Simulation summary

Calculations on a film with its surfaces parallel to the (100) planes of VWRu (approximately 8 Å thick, with Fe on the outermost Ru sites) with GGA-PBEsol yield an average nearest-neighbor distance ⟨d_NN⟩ of 2.468 Å, a vertical height h between the lowest and highest atoms of 5.895 Å and a nearest-neighbour distance from a substitution site to the rest of the slab of 2.384 Å.

Calculations on the rock-salt yttrium monoantimonide (001) surface (space group Fm-3m) (15.3 Å thin film) with r²SCAN yield an average nearest-neighbor distance ⟨d_NN⟩ of 3.066 Å, a distance between the top and bottom atomic planes of the slab of 12.63 Å and a closest atom–atom distance of 3.008 Å.

With r²SCAN, we obtain for the (10-10) surface of Mn2Ga2Sn (space group P-3m1) (7.5 Å film) an average nearest-neighbor distance ⟨d_NN⟩ of 2.530 Å, a distance between the top and bottom atomic planes of the slab of 6.175 Å and a closest atom–atom distance of 2.488 Å.

Calculations on the orthorhombic AlB2PAs2 (100) surface (space group Imm2) (5.3 Å thin film) with r²SCAN yield an average nearest-neighbor distance ⟨d_NN⟩ of 2.048 Å, a distance between the top and bottom atomic planes of the slab of 4.032 Å and a closest atom–atom distance of 1.907 Å.

Calculations on the rhombohedral Hf2ZrVN4 (11-20) surface (space group R3m) (6.3 Å thin film) with r²SCAN yield an average nearest-neighbor distance ⟨d_NN⟩ of 2.053 Å, a distance between the top and bottom atomic planes of the slab of 4.941 Å and a closest atom–atom distance of 1.882 Å.

With r²SCAN, we obtain for the (001) surface of Hf2Sn (space group I4/mmm) (14.4 Å film) an average nearest-neighbor distance ⟨d_NN⟩ of 3.012 Å, a distance between the top and bottom atomic planes of the slab of 12.61 Å and a closest atom–atom distance of 2.998 Å.

Calculations on a film with its surfaces parallel to the (110) planes of NbNi2Sn (approximately 11 Å thick, with Ge on the outermost Sn sites) with GGA-PBEsol yield an average nearest-neighbor distance ⟨d_NN⟩ of 2.529 Å, a vertical height h between the lowest and highest atoms of 8.781 Å and a nearest-neighbour distance from a substitution site to the rest of the slab of 2.493 Å.

Calculations on the tetragonal MgLaIrSi2 (100) surface (space group I-4m2) (6.2 Å thin film) with r²SCAN yield an average nearest-neighbor distance ⟨d_NN⟩ of 2.607 Å, a distance between the top and bottom atomic planes of the slab of 4.645 Å and a closest atom–atom distance of 2.410 Å.

Calculations on a film with its surfaces parallel to the (10-10) planes of BaGa5 (approximately 8 Å thick, with Pt on the outermost Ga sites) with GGA-PBEsol yield an average nearest-neighbor distance ⟨d_NN⟩ of 2.561 Å, a vertical height h between the lowest and highest atoms of 6.039 Å and a nearest-neighbour distance from a substitution site to the rest of the slab of 2.368 Å.

With r²SCAN, we obtain for the (010) surface of NiAgCu2Al6 (space group Cm) (8.2 Å film) an average nearest-neighbor distance ⟨d_NN⟩ of 2.444 Å, a distance between the top and bottom atomic planes of the slab of 6.464 Å and a closest atom–atom distance of 2.301 Å.

With HSE, we obtain for the cubic FeSeS (001) surface (space group P213) (5.5 Å thin film) an average nearest-neighbor distance ⟨d_NN⟩ of 2.236 Å, a distance between the top and bottom atomic planes of the slab of 4.210 Å and a closest atom–atom distance of 2.222 Å.

Calculations on the trigonal CaPb2Te3 (11-20) surface (space group P-3m1) (11.3 Å thin film) with HSE yield an average nearest-neighbor distance ⟨d_NN⟩ of 3.114 Å, a distance between the top and bottom atomic planes of the slab of 9.285 Å and a closest atom–atom distance of 3.055 Å.

With GGA-PBEsol, we obtain for a film with its surfaces parallel to the (10-10) planes of Mg3RhCu2In3 (~13 Å thick, indexed on the ordered crystal's axes, outermost In replaced by Hg) an average nearest-neighbor distance ⟨d_NN⟩ of 2.683 Å, a vertical height h between the lowest and highest atoms of 11.49 Å and a nearest-neighbour distance from a substitution site to the rest of the slab of 2.684 Å.

With r²SCAN, we obtain for the orthorhombic TaPt2 (001) surface (space group Pnma) (4.3 Å thin film) an average nearest-neighbor distance ⟨d_NN⟩ of 2.553 Å, a distance between the top and bottom atomic planes of the slab of 2.973 Å and a closest atom–atom distance of 2.516 Å.

With r²SCAN, we obtain for the tetragonal Ag4Sn (101) surface (space group I4/m) (7.1 Å thin film) an average nearest-neighbor distance ⟨d_NN⟩ of 2.775 Å, a distance between the top and bottom atomic planes of the slab of 5.913 Å and a closest atom–atom distance of 2.727 Å.

With HSE, we obtain for the orthorhombic copper germanium selenide (100) surface (space group Cmc21) (5.8 Å thin film) an average nearest-neighbor distance ⟨d_NN⟩ of 2.352 Å, a distance between the top and bottom atomic planes of the slab of 4.082 Å and a closest atom–atom distance of 2.328 Å.

Calculations on the tetragonal CeRu2P2 (100) surface (space group I4/mmm) (4.0 Å thin film) with r²SCAN yield an average nearest-neighbor distance ⟨d_NN⟩ of 2.405 Å, a distance between the top and bottom atomic planes of the slab of 2.825 Å and a closest atom–atom distance of 2.299 Å.

With GGA-PBEsol, we obtain for the monoclinic YFeF6 (100) surface (space group C2/m) (13.1 Å thin film) an average nearest-neighbor distance ⟨d_NN⟩ of 1.944 Å, a distance between the top and bottom atomic planes of the slab of 13.85 Å and a closest atom–atom distance of 1.786 Å.

Calculations on the orthorhombic CdHg2SeTe2 (100) surface (space group Cmc21) (6.7 Å thin film) with r²SCAN yield an average nearest-neighbor distance ⟨d_NN⟩ of 2.728 Å, a distance between the top and bottom atomic planes of the slab of 4.835 Å and a closest atom–atom distance of 2.716 Å.

Calculations on the rhombohedral Rh3Co4 (11-20) surface (space group R3m) (3.9 Å thin film) with GGA-PBEsol yield an average nearest-neighbor distance ⟨d_NN⟩ of 2.365 Å, a distance between the top and bottom atomic planes of the slab of 2.488 Å and a closest atom–atom distance of 2.202 Å.

Calculations on the monoclinic MgSe2 (001) surface (space group C2/m) (9.7 Å thin film) with GGA-PBEsol yield an average nearest-neighbor distance ⟨d_NN⟩ of 2.544 Å, a distance between the top and bottom atomic planes of the slab of 7.265 Å and a closest atom–atom distance of 2.484 Å.

With r²SCAN, we obtain for the (11-20) surface of IrB3 (space group P-6m2) (7.3 Å film) an average nearest-neighbor distance ⟨d_NN⟩ of 1.795 Å, a distance between the top and bottom atomic planes of the slab of 5.927 Å and a closest atom–atom distance of 1.578 Å.

Calculations on the orthorhombic TiIrO4 (100) surface (space group Pmn21) (9.2 Å thin film) with r²SCAN yield an average nearest-neighbor distance ⟨d_NN⟩ of 1.859 Å, a distance between the top and bottom atomic planes of the slab of 7.830 Å and a closest atom–atom distance of 1.795 Å.

Calculations on the tetragonal Sc4RuCo (100) surface (space group I422) (9.4 Å thin film) with r²SCAN yield an average nearest-neighbor distance ⟨d_NN⟩ of 2.471 Å, a distance between the top and bottom atomic planes of the slab of 8.158 Å and a closest atom–atom distance of 2.390 Å.

Calculations on the (11-20) surface of HfTi3As2P2 (space group P3m1) (7.1 Å film) with r²SCAN yield an average nearest-neighbor distance ⟨d_NN⟩ of 2.426 Å, a distance between the top and bottom atomic planes of the slab of 5.825 Å and a closest atom–atom distance of 2.344 Å.

Calculations on an atomically thin sheet of trigonal RhPCl2 (space group P3m1) (2-layer slab) with HSE06+D3 yield an average nearest-neighbor distance ⟨d_NN⟩ of 2.199 Å, a vertical height h between the lowest and highest atoms of 12.35 Å and an average interlayer spacing of 7.765 Å.

Calculations on the arsenopyrite-type FeAsTe (100) surface (11.2 Å thin film) with r²SCAN yield an average nearest-neighbor distance ⟨d_NN⟩ of 2.375 Å, a distance between the top and bottom atomic planes of the slab of 9.682 Å and a closest atom–atom distance of 2.243 Å.

With r²SCAN, we obtain for the monoclinic KAg3Te2 (100) surface (space group C2/m) (15.7 Å thin film) an average nearest-neighbor distance ⟨d_NN⟩ of 2.913 Å, a distance between the top and bottom atomic planes of the slab of 14.57 Å and a closest atom–atom distance of 2.671 Å.

Calculations on the monoclinic Au5Ag2 (001) surface (space group C2/c) (14.9 Å thin film) with r²SCAN yield an average nearest-neighbor distance ⟨d_NN⟩ of 2.830 Å, a distance between the top and bottom atomic planes of the slab of 14.05 Å and a closest atom–atom distance of 2.758 Å.

With r²SCAN, we obtain for the rhombohedral Ga4BP4Sb (11-20) surface (space group R3m) (5.7 Å thin film) an average nearest-neighbor distance ⟨d_NN⟩ of 2.242 Å, a distance between the top and bottom atomic planes of the slab of 4.660 Å and a closest atom–atom distance of 1.772 Å.

Calculations on the rhombohedral copper chromium disulfide (11-20) surface (space group R3m) (6.9 Å thin film) with GGA-PBEsol yield an average nearest-neighbor distance ⟨d_NN⟩ of 2.227 Å, a distance between the top and bottom atomic planes of the slab of 5.451 Å and a closest atom–atom distance of 2.173 Å.

With r²SCAN, we obtain for the cubic ZrNiCuAl (110) surface (space group F-43m) (6.5 Å thin film) an average nearest-neighbor distance ⟨d_NN⟩ of 2.563 Å, a distance between the top and bottom atomic planes of the slab of 4.510 Å and a closest atom–atom distance of 2.511 Å.